At the rev-vdW-DF2 level, Al(N(CH3)2)(Me-amd) adsorbed on Al/Cu-terminated η2-CuAl(001) (axes b < c < a) (Me-amd: N,N'-dimethylacetamidinate) shows a Bader charge on the adsorbate (net) of -0.99 e, a work function shift on adsorption at 1 adsorbate per 1.48 nm² of -0.41 eV and a highest adsorbate normal-mode frequency (harmonic approximation) of 3008 cm-1.
At the rev-vdW-DF2 level, N2H4 adsorbed on the (111) face of iridium already covered with 1.9 cyclopentadienyl ligands per square nanometer (supercell area of 1.61 nm²) (remark: the layer has a lower arrangement that the search missed) shows a Bader charge on the adsorbate (net) of 0.19 e, a change in work function due to adsorption of -0.11 eV and a highest adsorbate normal-mode frequency (harmonic approximation) of 3374 cm-1.
According to rev-vdW-DF2, SiN(CH3)2 adsorbed on Ru/Si-terminated CsCl-type RuSi(110) precovered with 6.2 C per nm² (0.97 nm² cell) (remark: the surface itself rearranges; the layer rearranges into a higher form than its reference, and a lower one may exist; an adsorbed state may be short-lived; may include a further rebuilding of the surface) has a Bader charge on the adsorbate (net) of 0.56 e, a change in work function due to adsorption of -0.86 eV and a highest adsorbate normal-mode frequency (harmonic approximation) of 3014 cm-1.
At the rev-vdW-DF2 level, CH3CHCH* on Al/Cu-terminated θ-CuAl2(101) shows a Bader charge on the adsorbate (net) of -0.74 e, a work function shift on adsorption at 1 adsorbate per 1.41 nm² of -0.32 eV and a highest adsorbate normal-mode frequency (harmonic approximation) of 3021 cm-1.
At the rev-vdW-DF2 level, CH2CH2OH adsorbed on Mo(110) precovered with 10.7 O per nm² (1.12 nm² cell) (remark: the layer rearranges into a lower form than its reference; the layer has a lower arrangement that the search missed) shows a Bader charge on the adsorbate (net) of -0.27 e, a change in work function due to adsorption of -1.01 eV and a highest adsorbate normal-mode frequency (harmonic approximation) of 3478 cm-1.
At the r2SCAN+rVV10 level, SiMe4 adsorbed on bare Al(111) (coverage 0.91 per nm², intact) (remark: some Bader basins are ill defined) shows a Bader charge on the adsorbate (net, positive for electron loss) of -0.06 e.
According to rev-vdW-DF2, AlH(N(CH3)3) adsorbed on Al/Ru-terminated RuAl(110) has a Bader charge on the adsorbate (net) of 1.19 e, a work function shift on adsorption at 1 adsorbate per 1.01 nm² of -2.16 eV and a highest adsorbate normal-mode frequency (harmonic approximation) of 3044 cm-1.
According to rev-vdW-DF2, atomic H adsorbed on Co/Si-terminated CoSi(100) precovered with 1.9 (EtCp) per nm² (supercell area of 1.56 nm²) has a Bader charge on the adsorbate (net) of -0.22 e, a change in work function due to adsorption of 0.07 eV and a highest adsorbate normal-mode frequency (harmonic approximation) of 1821 cm-1.
According to rev-vdW-DF2, Hf(NH3)I2 on Hf/N-terminated HfN(100) has a Bader charge on the adsorbate (net) of -0.25 e, a work function shift on adsorption at 1 adsorbate per 1.03 nm² of -0.19 eV and a highest adsorbate normal-mode frequency (harmonic approximation) of 3440 cm-1.
At the rev-vdW-DF2 level, SiCl2I on a ScSi(010) surface terminated by both Sc and Si atoms (indexed with c < a < b) shows a Bader charge on the adsorbate (net) of -1.02 e, a work function shift on adsorption at 1 adsorbate per 1.16 nm² of 1.02 eV and a highest adsorbate normal-mode frequency (harmonic approximation) of 440 cm-1.
At the rev-vdW-DF2 level, Ni(CH2CHCH2)2 adsorbed on Si-terminated NiSi2(111) precovered with 5.2 CH2CHCH2 per nm² (1.15 nm² cell) (remark: the surface itself rearranges; it may split as it lands; the layer has a lower arrangement that the search missed; the search may have missed a lower arrangement of the layer) shows a Bader charge on the adsorbate (net) of 0.01 e, a change in work function due to adsorption of -0.10 eV and a highest adsorbate normal-mode frequency (harmonic approximation) of 3109 cm-1.
According to r2SCAN+rVV10, acetic acid adsorbed on a free monolayer of MoSe2 (undissociated, 0.66 molecules/nm²) has a Bader charge on the adsorbate (net, positive for electron loss) of -0.02 e and an E_vac(after adsorption) − E_vac(before adsorption) of -0.11 eV.
At the rev-vdW-DF2 level, adsorbed Ti(CH3) on Si–Ti-terminated C54-TiSi2(131) (lattice constants ordered a < b < c) shows a Bader charge on the adsorbate (net) of 0.50 e, a work function shift on adsorption at 1 adsorbate per 1.11 nm² of -0.42 eV and a highest adsorbate normal-mode frequency (harmonic approximation) of 2909 cm-1.
According to rev-vdW-DF2, SiFI2 adsorbed on Co/Si-terminated CoSi2(110) has a Bader charge on the adsorbate (net) of -0.08 e, a work function shift on adsorption at 1 adsorbate per 1.21 nm² of 0.08 eV and a highest adsorbate normal-mode frequency (harmonic approximation) of 824 cm-1.
According to rev-vdW-DF2, SiIN(C(CH3)(NCH(CH3)2))(CH(CH3)2) adsorbed on Ni/Si-terminated NiSi(010) (axes b < a < c) has a Bader charge on the adsorbate (net) of -0.59 e, a work function shift on adsorption at 1 adsorbate per 1.73 nm² of -1.19 eV and a highest adsorbate normal-mode frequency (harmonic approximation) of 3030 cm-1.
According to rev-vdW-DF2, WCl5 adsorbed on Si-terminated tetragonal WSi2(112) precovered with 6.4 Cl per nm² (1.24 nm² cell) (remark: the surface itself rearranges; the layer has a lower arrangement that the search missed; may include a further rebuilding of the surface) has a Bader charge on the adsorbate (net) of -0.37 e, a change in work function due to adsorption of 0.07 eV and a highest adsorbate normal-mode frequency (harmonic approximation) of 402 cm-1.
At the rev-vdW-DF2 level, SiH3SiH2 adsorbed on Ru(10-15) precovered with 5.9 Si per nm² (1.35 nm² cell) (remark: an adsorbate has partly split) shows a Bader charge on the adsorbate (net) of 0.53 e, a change in work function due to adsorption of -0.18 eV and a highest adsorbate normal-mode frequency (harmonic approximation) of 2129 cm-1.
At the rev-vdW-DF2 level, Al(CH3)3 adsorbed on the CH3O-precovered Al-terminated Al3Ta(110) surface (8.6 CH3O/nm²) (supercell area of 1.4 nm²) (remark: an adsorbed state may be short-lived; the layer has a lower arrangement that the search missed) shows a Bader charge on the adsorbate (net) of 0.00 e, a change in work function due to adsorption of 0.18 eV and a highest adsorbate normal-mode frequency (harmonic approximation) of 3001 cm-1.
According to rev-vdW-DF2, OH adsorbate on delta-Ni2Si(100) indexed with b < a < c, Ni termination, precovered with Si at 15.3 nm⁻² (supercell area of 1.05 nm²) has a Bader charge on the adsorbate (net) of -0.82 e, a change in work function due to adsorption of -0.16 eV and a highest adsorbate normal-mode frequency (harmonic approximation) of 3681 cm-1.
According to rev-vdW-DF2, AlH3(N(CH3)3) adsorbed on Al-terminated Al3Ti(110) precovered with 10.0 Cl per nm² (1.4 nm² cell) (remark: the surface itself rearranges; an adsorbed state may be short-lived; it may split as it lands; the layer has a lower arrangement that the search missed; may include a further rebuilding of the surface) has a Bader charge on the adsorbate (net) of -0.25 e, a change in work function due to adsorption of -0.85 eV and a highest adsorbate normal-mode frequency (harmonic approximation) of 3077 cm-1.
According to rev-vdW-DF2, Mo((CH3)3CN)(N(CH3)2)2 adsorbed on Si-terminated Mo5Si3(110) has a Bader charge on the adsorbate (net) of -0.84 e, a work function shift on adsorption at 1 adsorbate per 1.68 nm² of -1.08 eV and a highest adsorbate normal-mode frequency (harmonic approximation) of 3107 cm-1.
According to r2SCAN+rVV10, CH4 adsorbed on bare Ge(111), with adatoms and rest atoms (2×2) (coverage 0.60 per nm², intact) has a Bader charge on the adsorbate (net, positive for electron loss) of -0.02 e and an E_vac(after adsorption) − E_vac(before adsorption) of -0.03 eV.
According to r2SCAN+rVV10, NH2 adsorbed on AlN(10-10), with one F on each top Al and one H on each top N (coverage 1.08 per nm², intact) has a Bader charge on the adsorbate (net, positive for electron loss) of 0.03 e, an E_vac(after adsorption) − E_vac(before adsorption) of -0.74 eV and an adsorbate spin magnetic moment from Hirshfeld partitioning (absolute value) of 0.94 Bohr magnetons.
At the rev-vdW-DF2 level, H2 adsorbed on the Al/Rh-terminated (110) surface of RhAl precovered with Al at 15.8 nm⁻² (supercell area of 1.01 nm²) shows a Bader charge on the adsorbate (net) of -0.02 e, a change in work function due to adsorption of 0.01 eV and a highest adsorbate normal-mode frequency (harmonic approximation) of 4260 cm-1.
At the rev-vdW-DF2 level, Al(CH3)2 on Al/Ni-terminated NiAl(110) in the presence of preadsorbed PF3 (3.2 × 10¹⁴ cm⁻²) (supercell area of 0.94 nm²) shows a Bader charge on the adsorbate (net) of 0.56 e, a change in work function due to adsorption of -0.13 eV and a highest adsorbate normal-mode frequency (harmonic approximation) of 3068 cm-1.
At the r2SCAN+rVV10 level, hydroxylated wurtzite ZnO(0001) (5.6 bridging OH per nm²) with adsorbed N2 (undissociated, 0.92 molecules/nm²) (remark: the slab has an unscreened polarization field) shows a Bader charge on the adsorbate (net, positive for electron loss) of -0.03 e and an E_vac(after adsorption) − E_vac(before adsorption) of 0.00 eV.
According to rev-vdW-DF2, CH2CHC adsorbed on the (10-11) facet of Ni2Al3 with Al as the terminating layer has a Bader charge on the adsorbate (net) of -2.41 e, a work function shift on adsorption at 1 adsorbate per 1.21 nm² of -0.09 eV and a highest adsorbate normal-mode frequency (harmonic approximation) of 3036 cm-1.
According to rev-vdW-DF2, CCCHCHCC on Rh(100) has a Bader charge on the adsorbate (net) of -0.98 e, a work function shift on adsorption at 1 adsorbate per 1.16 nm² of -0.39 eV and a highest adsorbate normal-mode frequency (harmonic approximation) of 3042 cm-1.
According to r2SCAN+rVV10, SiH3 adsorbed at the bare (-111) face of monoclinic ZrO2 (undissociated, 0.75 molecules/nm²) has a Bader charge on the adsorbate (net, positive for electron loss) of 0.81 e, an E_vac(after adsorption) − E_vac(before adsorption) of -0.03 eV and an adsorbate spin magnetic moment from Hirshfeld partitioning (absolute value) of 0.03 Bohr magnetons.
According to rev-vdW-DF2, HCl adsorbed on Si-terminated IrSi(011) (axes b < a < c) precovered with 8.9 Cl per nm² (1.57 nm² cell) has a Bader charge on the adsorbate (net) of -0.01 e, a change in work function due to adsorption of 0.23 eV and a highest adsorbate normal-mode frequency (harmonic approximation) of 2761 cm-1.
At the r2SCAN+rVV10 level, OH/4H-SiC(11-20) (bare) (undissociated, 0.93 molecules/nm²) shows a Bader charge on the adsorbate (net, positive for electron loss) of -0.85 e, an E_vac(after adsorption) − E_vac(before adsorption) of 0.05 eV and an adsorbate spin magnetic moment from Hirshfeld partitioning (absolute value) of 0.00 Bohr magnetons.
At the r2SCAN+rVV10 level, MgCp2 adsorbed on bare GaN(10-10) (undissociated, 1.01 molecules/nm²) (remark: partly dissociated, with a bond stretched by over 18%) shows a Bader charge on the adsorbate (net, positive for electron loss) of 0.46 e and an E_vac(after adsorption) − E_vac(before adsorption) of -0.85 eV.